We ran r²SCAN on an In atom (bonded to 6 O at 2.05 to 2.37 Å) in a-InZnO (In:Zn = 2:1) (sample 1, generated by quenching, no defect introduced) (remark: such values missed their lab check, which had only other elements; a learned potential made the glass; the sign means little, as η is near 1) and found that its C_Q (e²qQ/h) of ¹¹⁵In is 225 MHz and its quadrupolar asymmetry is 0.98. When monoclinic (P21/c) Hf0.5Zr0.5O2 with La on 6.25% of the cation sites and compensating vacancies on 1.56% of the O sites (clamped to the polar phase's (111) plane at +1% biaxial strain, in its own lowest orientation, one quasi-random Hf15Zr15La2O63 cell) is calculated with r2SCAN+rVV10, the effective number of nearest neighbors of La is 6.1, the mean interatomic distance from La to its bonded neighbors is 2.369 Å, the effective number of nearest neighbors of Hf is 6.6, the mean interatomic distance from Hf to its bonded neighbors is 2.121 Å, the effective number of nearest neighbors of Zr is 6.5 and the mean interatomic distance from Zr to its bonded neighbors is 2.133 Å. When a vacuum-separated ZrO2 (110) slab containing 4 cation planes and constructed from the tetragonal structure (space group P42/nmc) (indexed with a = 3.6 Å, b = 3.6 Å, c = 5.2 Å, no adsorbates, symmetry imposed) is calculated with one-shot HSE06 on r2SCAN+rVV10 orbitals and geometries (remark: not checked against measurements; keeps its phase only while its symmetry is held; the k-mesh can miss a band edge), the VBM depth below the mean vacuum level of the two faces is 8.11 eV, the electron affinity χ (two-surface average) is 3.41 eV and the calculated band gap (counting any surface states) is 4.70 eV. We ran r²SCAN on wurtzite Al0.67Sc0.33N alloyed with Y at 8.33% of the cation sites (unstressed, disorder represented by a single Al28Sc16Y4N48 quasirandom cell) and found that its ε11^S (static, ⊥ c) is 10.13 and its static dielectric constant along c at fixed strain is 13.94. When an isolated system of one neutral sodium atom and one neutral iridium atom (lowest of the calculated electronic states) is calculated with scalar-relativistic r2SCAN, the highest occupied molecular orbital energy at a separation of 1.2 Å is -4.27 eV, the highest occupied molecular orbital energy at a separation of 1.3 Å is -4.17 eV, the highest occupied molecular orbital energy at a separation of 1.4 Å is -3.96 eV, the highest occupied molecular orbital energy at a separation of 1.5 Å is -3.82 eV, the highest occupied molecular orbital energy at a separation of 1.6 Å is -4.39 eV and the highest occupied molecular orbital energy at a separation of 1.8 Å is -4.55 eV. We ran ωB97M-V with measured sublimation enthalpies on the reaction Ru(Me-amd)2(CO)2(g) + 3 HCHO(g) → Ru(s) + 2 C2H4(g) + 4 HCN(g) + 5 CO(g) + 6 H2(g) (Me-amd: N,N'-dimethylacetamidinate) (remark: this method missed its lab check) and found that its ΔrH(298 K) is 7.13 eV. We ran GGA-PBEsol on wurtzite-structure Al0.67Sc0.33N containing 8.33 at.% zinc and 8.33 at.% titanium relative to total cations (zero stress, one Al24Sc16Ti4Zn4N48 special quasirandom structure (SQS), single-domain) (remark: not checked against measurements; functionals disagree widely) and found that its e33 piezoelectric coefficient is 3.55 C/m². When an inhibitor layer of ethanol (bound by EtOH → C2H5O* + ½ H2) on pristine Cu(111) (simulation cell cross-section 1.48 nm²) is calculated with optB88-vdW//r2SCAN+rVV10 (remark: r2SCAN+rVV10 missed its lab check on layers' densities and losses), the reaction energy per newly adsorbed molecule as the surface density rises from 0 to 0.7 molecules/nm² is -0.41 eV, the reaction energy per newly adsorbed molecule as the surface density rises from 0.7 to 1.3 molecules/nm² is -0.41 eV, the reaction energy per newly adsorbed molecule as the surface density rises from 1.3 to 2 molecules/nm² is -0.42 eV, the reaction energy per newly adsorbed molecule as the surface density rises from 2 to 2.7 molecules/nm² is -0.33 eV, the reaction energy per newly adsorbed molecule as the surface density rises from 2.7 to 3.4 molecules/nm² is -0.30 eV and the reaction energy per newly adsorbed molecule as the surface density rises from 3.4 to 4 molecules/nm² is -0.35 eV. We ran HSE06-D3(BJ)//r2SCAN+rVV10 on the reaction Cl* + H* → HCl(g) (recombinative desorption; both atoms leave one Si atom) with both atoms from the first of two neighbouring top atoms that aren't dimerised (SiH-Cl and SiH-H) on otherwise H-covered 2×1 Si(001) under an in-plane strain of −1.5% (periodic surface cell, 2.29 nm²) (remark: not checked against measurements) and found that its energy of reaction to the separated products is 2.40 eV, its surface reaction energy excluding product desorption is 2.08 eV and its E_des (product) is 0.32 eV. When tetragonal Ni2HfSi2 (I4/mmm) (r²SCAN geometry) is calculated with r²SCAN, the specific Sharvin conductance, (001) plane is 0.913 ×10¹⁵ S/m², the specific Sharvin conductance, (100) plane is 0.694 ×10¹⁵ S/m², the specific Sharvin conductance, (110) plane is 0.662 ×10¹⁵ S/m², the specific Sharvin conductance, (101) plane is 0.740 ×10¹⁵ S/m² and the specific Sharvin conductance, (111) plane is 0.674 ×10¹⁵ S/m². We ran ωB97X-D3(BJ) on gaseous SnMe(NH2)3⁺ (doublet, cation of: triamido(methyl)tin) and found that its d(Sn–C) is 2.087 Å, its shortest distance from the central tin atom to a ligand nitrogen atom is 1.956 Å, its center-to-ligand d_max(Sn–N) is 2.082 Å, its θ_min(C–Sn–N) is 113 deg, its max. bond angle C-Sn-N is 124 deg and its smallest N–Sn–N valence angle is 77 deg. We ran transition-state theory on r2SCAN+rVV10 on one HCl molecule in amorphous Si36O75H6 cell representing SiO2 with one OH per six silicon atoms (in the ring of 7 Si and 7 O forming one cell's limiting constriction, whose centre lies 2 Å from the nearest atom of the undistorted network, shortest contact 1.82 Å for H···O) (remark: not checked against measurements; the glass is a bond-switching model; may hold only below about 10^5 Pa; a lower path may be missing; uncertain by an order of magnitude or more; a real film may be far more permeable) and found that its log10 of that cell's dilute-gas permeability in mol/(m s Pa) at 25 °C is -41.0. When monoclinic (P21/c) ZrO2 where La occupies 6.25% of the cation sites and H occupies 3.12% of the anion sites (unstressed, disorder represented by a single Zr30La2O62H2 quasirandom cell) is calculated with LDA, the direction-averaged clamped-strain static permittivity is 20.0, the lowest principal clamped static permittivity ε^S is 16.6, the intermediate principal low-frequency dielectric constant at constant strain, ionic plus electronic is 20.9 and the maximum principal value of the clamped static dielectric tensor (constant strain) is 22.7. We ran LAK on r2SCAN geometries on an In atom (bonded to 6 O at 2.10 to 2.31 Å) in amorphous In-Ga-Zn oxide (In:Ga:Zn = 5:1:3) (defect-free, quenched sample 3) (remark: such values missed their lab check, which had only other elements; a learned potential made the glass) and found that its C_Q (e²qQ/h) of ¹¹⁵In is -225 MHz. We ran B3LYP-D4/C-PCM on the second transition state in the aqueous cleavage of the Si-H bond of Si(GeH3)F2-H (a cluster model of SiGe) by HF2⁻ (3 further explicit waters, etchant at 1 mol/L, associative path; at this point: Si-F forms and H transfer) and found that its length of the Si–H bond to the leaving group is 1.483 Å, its imaginary frequency magnitude is 204 1/cm, its forming Si–F bond distance is 2.275 Å and its angle θ between the incipient bond and the bond to the leaving group (LG) is 78 deg. When an N atom (in C6H18N3Sn; bonded to 2 C and Sn, and to Zn of the surface; one of 2 alike) of the adsorbed product of the step O-H* + Sn(NMe2)4 → O-Sn(NMe2)3* + HNMe2 on hydroxyl-terminated wurtzite ZnO(0001) with bridging OH at a surface density of 5.6 nm⁻² (surface coverage 0.92 nm⁻²) is calculated with r2SCAN on r2SCAN+rVV10 geometries (remark: the slab has an unscreened polarization field; the product may have lower forms), the initial-state Bader charge of N (no core hole) is -1.19 e, the Bader charge on N in the core-hole state, including the charge of the hole is -1.17 e, the Bader electrons gained by the adsorbate upon core-hole creation (overestimates the charge transfer) is 0.27 and the max–min spread in initial-state N 1s chemical shifts among like atoms is 0.28 eV. We ran LC-ωPBE-D3(BJ)/SMD//B3LYP-D4 with no outer waters on the aqueous conversion of [MoO3F2(H2O)]²⁻ (distorted octahedral, singlet) to [MoO2F2(OH)2]²⁻ (octahedral, singlet) (balanced by liquid water) (remark: not checked against measurements) and found that its standard Gibbs free energy change at 25 °C is 4.9 kJ mol⁻¹. We ran HSE06 on r2SCAN geometries on an O atom (bonded to 1 In and 2 Ga; 2.74 Å from the defect) at interstitial H (charge -1; as H on metal; nearest metals Ga at 1.7 Å, Ga at 1.8 Å, Ga at 2.5 Å, In at 2.8 Å and Ga at 3.2 Å) in amorphous InGaZnO4 (cooled at 270 K/ps) (remark: such values missed their lab check; a learned potential made the glass; usually not the lowest form at this charge; includes a lasting rearrangement of the glass) and found that its ¹⁷O quadrupolar coupling constant C_Q is 5.57 MHz. When the IrCl + O⁻ channel of DEA to gaseous IrOCl is calculated with r2SCAN-D4//ωB97X-D3(BJ) (remark: not checked against measurements), the thermodynamic threshold (T = 0 K) is 4.05 eV. We ran BEEF-vdW on rescaled rev-vdW-DF2 geometries on a substitutional Hf atom in the top layer of Pd(100) (remark: the same calculation in rev-vdW-DF2 missed its lab check on pure metals) and found that its Hf-for-Pd substitution energy vs. solid hafnium and palladium is -3.09 eV and its segregation energy relative to the equivalent site 3.9 Å below the surface (negative if this site is favored) is 0.96 eV. We ran r2SCAN+rVV10 on (La, Na) co-doped Ruddlesden-Popper Sr3Ti2O7 (2 La and 2 Na on Sr sites per 2 formula units) (lowest arrangement found, stress-free, space group Cc, the ideal Ruddlesden-Popper cell's axes a ≤ b) (remark: not checked against measurements) and found that its lattice parameter a is 3.831 Å, its lattice parameter b is 3.831 Å, its cell length c is 20.537 Å, its V/Z is 150.71 Å3, its mean octahedron–anion–octahedron bond angle is 161.4 deg and its maximum lattice angle deviation from 90° is 0.1 deg. We ran DD-RSH-CAM on Zr_Al in AlAs and found that its closest zirconium–arsenic distance, charge state +1 is 2.56 Å and its off-centre displacement of the Zr atom at charge +1 is 0.13 Å. We ran ωB97M-V/SMD//B3LYP-D4 on the reaction in which H2O2 in water oxidizes the gallium–arsenic bond of the GaAs model cluster Ga(OH)2(H2O)-AsH2 (without extra explicit H₂O, c(etchant) = 1 mol/L, stepwise oxidation route) (remark: this method missed its lab check; includes the metal's uptake of water; the metal may hold too few waters) and found that its reactant complex (RC) electronic energy relative to infinitely separated reactants is -44.3 kJ mol⁻¹, its electronic energy of the first transition state relative to the separated reactants (Ga-O forms, Ga-O breaks and H transfer) is 20.3 kJ/mol, its ΔE_elec (separated reactants → INT, bond intact, new metal-bound group other than H2O) is -37.5 kJ mol⁻¹ and its product complex (PC) electronic energy relative to infinitely separated reactants is -354.6 kJ mol⁻¹. When the aqueous conversion of [Co(C2H4NO2)(H2O)4]⁺ (octahedral, quartet, ligand bound by 1 amine N and 1 carboxyl O) to [Co(C2H4NO2)(H2O)3]⁺ (trigonal bipyramidal, quartet, ligand bound by 1 amine N and 1 carboxyl O) (balanced by liquid water; ligand, in any protonation state: glycinate) is calculated with r2SCAN-D4/SMD//B3LYP-D4 with no outer waters (remark: not checked against measurements), the standard Gibbs free energy change at 25 °C is 17.6 kJ mol⁻¹. When an O atom (bonded to 2 In and 1 Ga; 3.16 Å from the defect) at an O vacancy (charge +2; the missing O was bonded to 1 In and 2 Ga; nearest metals In at 1.9 Å, Ga at 2.0 Å, Ga at 2.1 Å, In at 3.3 Å and In at 3.4 Å) in amorphous In-Ga oxide (In:Ga = 1:2) is calculated with HSE06 on r2SCAN geometries (remark: such values missed their lab check; a learned potential made the glass; includes a lasting rearrangement of the glass), the ¹⁷O quadrupolar coupling constant C_Q is 6.01 MHz. We ran transition-state theory on rev-vdW-DF2//r2SCAN+rVV10 on MoCl5 adsorbed on a full inhibitor layer of trimethoxy(propyl)silane (bound by Si(nPr)(OMe)3 → SiC5H13O2* + CH2O* + ½ H2; 2.0 per nm²) on pristine W(110) (simulation cell cross-section 1.48 nm²) (remark: not checked against measurements; the reference layer relaxed to a lower form; with estimated vibrations) and found that its Arrhenius Ea for molecular desorption at 400 °C is 2.29 eV, its log10[k_des,mol (s⁻¹)] at 250 °C is -3.5, its log10[k_des,mol (s⁻¹)] at 400 °C is 1.5 and its log10[k_des,mol (s⁻¹)] at 550 °C is 4.6. We ran GGA-PBEsol on TiO2 in the rutile structure with Al on 2 of the Ti sites and 1 O site left vacant in 8 formula units (lowest arrangement found, (101) film at 0% biaxial strain, space group Cm, the ideal rutile cell's axes, single domain at 0 K and fixed strain) (remark: the same calculation in r2SCAN+rVV10 missed its lab check; r2SCAN+rVV10 missed a lab check of how strain shifts anatase's soft mode; undoped rutile TiO2 comes out much too soft) and found that its out-of-plane induced polarization at 1 MV/cm (softer sense) is 5.96 μC/cm² and its out-of-plane Wst at 1 MV/cm (softer field polarity) is 2.97 J/cm³. We ran r²SCAN on an O atom (bonded to 2 In and 2 Ga at 1.84 to 2.43 Å) in amorphous oxide with a metal composition of In:Ga:Zn = 4:2:3 (sample 5, generated by quenching, no defect introduced) (remark: such values missed their lab check; a learned potential made the glass) and found that its ¹⁷O quadrupolar coupling constant C_Q is -2.59 MHz and its quadrupolar asymmetry is 0.62. When the gas-phase reaction Rh(Me-amd)(CO)2 → Rh(Me-amd)(CO) + CO (Me-amd: N,N'-dimethylacetamidinate) is calculated with a collision-limit estimate on ωB97M(2)//PBE0-D3(BJ) with Lindemann falloff (remark: not checked against measurements), the log10 of the upper-bound first-order rate constant (s⁻¹) at 300 °C under 100 Pa of N2 is -2.1. We ran harmonic transition-state theory on rev-vdW-DF2 on the reaction Mo(cyclo[CCHCHCHCHCH])* → Mo* + cyclo[CCHCHCHCHCH]* on Mo(110) (remark: this method missed its lab check on barriers) and found that its base-10 logarithm of the forward reaction rate constant in s⁻¹ at 200 °C is 6.7, its base-10 logarithm of the forward reaction rate constant in s⁻¹ at 300 °C is 7.8, its base-10 logarithm of the forward reaction rate constant in s⁻¹ at 400 °C is 8.6 and its log10 of the reverse rate constant in s⁻¹ at 300 °C, per site at unit coverages is 12.2. We ran G₀W₀@r2SCAN + r2SCAN relaxation energies on interstitial As in HfZrO4 (P21) (an ordered alloy) (remark: a lower state may be missing; an unsure finite-size correction; the host's gap may be too narrow; not converged with the cell's size; not checked against measurements) and found that its transition level ε(5+/3+) measured from the VBM is 2.06 eV. We ran LDA on KNbO3 perovskite ((001)-oriented film under 0% biaxial strain, space group R3m, pseudocubic setting with a ≤ b) (remark: not checked against measurements) and found that its average Nb polar off-centering along a is 0.079 Å, its mean Nb polar displacement along the b axis is 0.079 Å and its average Nb polar off-centering along c is 0.079 Å.